* wurtzite GaN [P63mc], Li on Ga's site next to S on N's site, charge 0, spin 1/2, about Cs symmetry, nucleus: Ga with 4 N at 1.92 to 1.97 Å, 1.97 Å from the atom with the most spin: PBEsol on HSE06 geometries CQ(⁶⁹Ga) 12.7 MHz, spin density integrated over the atom's Voronoi cell 0.001 electrons